Calculated properties

Calculations on SrAg2GeS4 (I222) with hybrid DFT (HSE06) yield a calculated Eg of 1.47 eV. Measurements on SrAg2GeS4 (tetragonal) find a band gap of 1.73 eV.
Calculations on the (100) tetragonal Ag4Mg2Sr surface (I4/mmm) (3.6 Å film) with HISS yield a calculated Eg of 0.00 eV.
Calculations on the (100) surface of CaCo2SiP (I4mm) (3.8 Å film) with hybrid DFT (HSE06) yield a calculated Eg of 0.00 eV.
Calculations on the (11-20) surface of IrRhCoCu (P3m1) (6.6 Å film) with hybrid DFT (HSE06) yield a calculated Eg of 0.00 eV.